Computed values

formula & space group & case & method & remark & local p-channel spin population (PAW-sphere projection) [electrons] \\
\hline
HfO2 & Pca21 & C on O's site next to Ta on Hf's site, charge 0, spin 1/2, on the O site with 3 Hf at a mean 2.10 Å, about C1 symmetry, nucleus: O with 3 Hf at 2.04 to 2.14 Å, 2.73 Å from the atom with the most spin & hybrid DFT (HSE06) & this charge is never the stable one; the electron may be partly the host's own & 0.028 \\
InGaZnO₄ & P2/m & W substitutional on Ga, Ga and Zn ordered in rows, charge +2, spin 1/2, about Cs symmetry, nucleus: O with 1 W at 1.86 Å and 2 Zn at 2.06 Å, 1.86 Å from the atom with the most spin & hybrid DFT (HSE06) & sensitive to the k-mesh & 0.037 \\
α-Al2O3 & R-3c & Hf on Al's site next to interstitial O, charge +2, spin 1/2, about C1 symmetry, nucleus: O with 4 Al at 1.88 to 2.08 Å and 1 O at 2.16 Å, 2.16 Å from the atom with the most spin & hybrid DFT (HSE06) & - & 0.214 \\
wurtzite AlN & P6₃mc & B–N complex (B(Al)–Nᵢ), charge +1, spin 1, about Cs symmetry, nucleus: N with 1 N at 1.27 Å and 2 Al at 1.89 Å, part of the defect, 1.27 Å from the atom with the most spin & hybrid DFT (HSE06) & the ground state is unsure & 0.502 \\
wurtzite GaN & P63mc & Ca on Ga's site next to Si on Ga's site, charge +1, spin 1/2, about C1 symmetry, nucleus: N with 3 Ga at 1.96 to 1.98 Å and 1 Ca at 2.26 Å, with the most spin & hybrid DFT (HSE06) & - & 0.506 \\
beta-Ga₂O₃ & - & Tc substitutional on Ga, charge +3, spin 1/2, on the Ga site with 4 O at a mean 1.84 Å, about Cs symmetry, nucleus: O with 1 Tc at 1.75 Å and 1 Ga at 2.18 Å, 1.75 Å from the atom with the most spin & hybrid DFT (HSE06) & - & 0.031 \\
rutile SnO₂ & - & Cu substitutional on Sn, charge 0, spin 3/2, about C2v symmetry, nucleus: O with 1 Cu at 2.08 Å and 2 Sn at 2.22 Å, 2.08 Å from the atom with the most spin & hybrid DFT (HSE06) & the ground state is unsure & 0.772 \\
monoclinic ZrO₂ & - & Ga–N complex (Ga(Zr)–N(O)), charge +1, spin 1/2, on the O site with 3 Zr at a mean 2.09 Å, about C1 symmetry, nucleus: O with 1 N at 1.38 Å and 3 Zr at 2.18 to 2.38 Å, 1.38 Å from the atom with the most spin & hybrid DFT (HSE06) & this charge is never the stable one & 0.110 \\
cubic Y2O3 & Ia-3 & N on O's site next to interstitial H, charge -1, spin 1/2, about C1 symmetry, nucleus: O with 4 Y at 2.22 to 2.29 Å, 2.25 Å from the atom with the most spin & hybrid DFT (HSE06) & this charge is never the stable one & 0.012 \\
hexagonal La₂O₃ & P3̄m1 & Zn substitutional on La, charge 0, spin 1/2, about Cs symmetry, nucleus: O with 1 Zn at 2.01 Å and 3 La at 2.43 to 2.53 Å, 3.11 Å from the atom with the most spin, mean of 2 alike & hybrid DFT (HSE06) & a lower, rearranged state exists & 0.025 \\
α-quartz SiO₂ & P3₂21 & S–F complex (S(O)–Fᵢ), charge 0, spin 1/2, about C1 symmetry, nucleus: O with 2 Si at 1.60 to 1.61 Å, 2.65 Å from the atom with the most spin & hybrid DFT (HSE06) & - & 0.044 \\
rock-salt MgO & - & Sc–H complex (Sc(Mg)–Hᵢ), charge +1, spin 1/2, about C3v symmetry, nucleus: O with 1 H at 1.98 Å, 5 Mg at 2.08 to 2.23 Å and 1 Sc at 2.13 Å, 1.98 Å from the atom with the most spin, mean of 3 alike & hybrid DFT (HSE06) & this charge is never the stable one & 0.081 \\
beta-Si₃N₄ & - & Al–B complex (Al(Si)–B(Si)), charge -1, spin 1/2, about Cs symmetry, nucleus: N with 1 B at 1.63 Å, 1 Si at 1.78 Å and 1 Al at 1.90 Å, with the most spin & hybrid DFT (HSE06) & - & 0.514 \\
wurtzite ZnO & P6₃mc & Ag–vacancy complex (Ag(Zn)–v(O)), charge +2, spin 1/2, about Cs symmetry, nucleus: O with 4 Zn at 1.90 to 2.08 Å, 3.02 Å from the atom with the most spin & hybrid DFT (HSE06) & - & 0.011 \\
ordered Hf₀.₅Zr₀.₅O₂ & Pc & Ti–Y complex (Ti(Hf)–Y(Zr)), polar orthorhombic phase, Hf and Zr in alternate (001) planes, charge 0, spin 1/2, about C1 symmetry, nucleus: O with 1 Ti at 2.03 Å, 1 Hf at 2.11 Å, 1 O at 2.23 Å and 1 Y at 2.38 Å, with the most spin & hybrid DFT (HSE06) & a lower, rearranged state exists & 0.420 \\